1. W at the Rh(111)/bilayer graphene coincidence interface, solute density one per 0.81 nm², 13:16 coincidence cell, 13.9° rotation, graphene strained by -1.6% and -1.6%: r²SCAN+rVV10 (remark: not checked against measurements; an idealized interface, with no sites tried inside the graphene; the host has moments that may be an artifact) free-surface segregation energy from a substitutional site in bulk Rh (negative if bound) (solute on the graphene fracture surface) 8.94 eV
2. In at the coincidence interface of Rh(111) with β-Si3N4(0001), one solute atom per 1.56 nm², matched at 25:3 surface cells, rotated by 30°, Si3N4 strained by 2% and 2%: r2SCAN (remark: not checked against measurements; an idealized interface, with no sites tried inside the Si3N4; the host has moments that may be an artifact; may not be fully relaxed; the fracture surfaces are metastable) fracture-surface segregation energy of a solute in Rh, from a bulk substitutional site to the Rh fracture surface, negative if bound -1.35 eV